Simulation summary

At the HSE06-D3(BJ)//r2SCAN+rVV10 level, the reaction O-H* + SiMe2(NMe2)2 → O-SiMe2(NMe2)* + HNMe2 (first ligand exchange) on α-cristobalite SiO2(101) with 4.9 single silanols per nm² (1.63 nm² cell) (remark: r2SCAN+rVV10 missed its lab check on barriers; a higher saddle may lie on the way; the by-product is still bonded) shows a reverse reaction barrier relative to the adsorbed product state of 0.01 eV.
At the r2SCAN + Landauer transport level, Si at the (20-21)[1-210] symmetric tilt grain boundary in hcp Ru (substituting for Ru, 4.18 solute atoms per nm²) (remark: this method missed its lab check on pure metals' clean boundaries; may not be converged) shows a ΔγGB (specific resistance change from the clean GB) of 0.223 fΩ m², a RA product of 0.689 fΩ m², a mean electron reflection probability of 50.9 % and a Landauer–Büttiker conductance per unit area of 0.7381 ×10¹⁵ S/m².
At the r2SCAN with semicore states level, an O atom (bonded to 2 Ga and 1 Zn at 1.84 to 1.95 Å) in am-InGaZnO₄ (defect-free, quenched sample 6) (remark: such values missed their lab check; a learned potential made the glass) shows an oxygen-17 quadrupolar coupling C_Q of 3.75 MHz.
At the DD-r2SCAN level, a P-on-O substitution in monoclinic HfO₂ (on the O site with 3 Hf neighbours at a mean 2.08 Å, net spin 0 μB at charge +7 and 1 μB at charge +6) (remark: it has rearranged away from the named sites; one charge is never the lowest (negative U); an unsure charge correction; such values missed their lab check) shows a Franck–Condon shift dFC in charge state +7, from the geometry of charge state +6 of 2.47 eV, a Huang-Rhys parameter for charge state +7, from the relaxed geometry of charge state +6 of 66, an effective phonon energy at charge +7, +7/+6 configuration coordinate of 35 meV, a Franck–Condon shift dFC in charge state +6, from the geometry of charge state +7 of 1.59 eV, a Huang-Rhys parameter for charge state +6, from the relaxed geometry of charge state +7 of 36 and an effective phonon energy at charge +6, +7/+6 configuration coordinate of 41 meV.